## TiSnWO6 (Pna21)
r²SCANh results
E_form: -2.4 eV per atom

## nickel orthosilicate (Fd-3m), temperature: 300, mass of: Ni, mass: 42.8
Boltzmann equation in r²SCAN+U, with Ni's mass set to 42.8 results
remark: without scattering by spins
κl,avg (300 K, BTE, r2SCAN+U, mass of one element modified): 29.52 W/mK
κL along the highest-κL direction with one element's mass modified (BTE, r²SCAN+U, 300 K): 29.52 W/mK
lowest directional κL at 300 K (r2SCAN+U, phonon BTE, one element's mass altered): 29.52 W/mK
lattice thermal conductivity anisotropy ratio κ_max/κ_min at 300 K (BTE, r2SCAN+U, one element's mass changed): 1.00
average κL without isotope scattering at 300 K (r2SCAN+U BTE, one element's mass changed): 30.37 W/mK
a-axis lattice thermal conductivity at 300 K (BTE, r2SCAN+U, atomic mass of one element modified): 29.52 W/mK

## tetragonal chalcocite (copper(I) sulfide), temperature: 300
derived from AMSET without the carriers' screening of phonons (r²SCAN's bands fitted to HSE06's, with spin-orbit coupling), and from the phonons' Boltzmann equation (r²SCAN) results
maximum p-type thermoelectric figure of merit at 600 K (κL scaled from 300 K): 1.67

## Sc2GaN (P63/mmc)
PBEsol results
E_form: -1.3 eV per atom

## Tm5AsS5 (C2/m)
r2SCAN results
average volume per atom: 22 A^3/atom

## PdPo7O16 (P1)
r2SCAN results
average volume per atom: 14 A^3/atom

## LiAg2SbSeS3 (P1)
r2SCAN results
E_form: -0.4 eV per atom

## Cs3As4OCl6F7 (P1)
HSE06 results
calculated minimum direct band gap: 5.09 eV
calculated electronic band gap Eg with SOC included: 5.08 eV
theoretical density: 2.72 g/cm³
decomposition energy ΔEd (compound minus competing phases): 20 meV atom⁻¹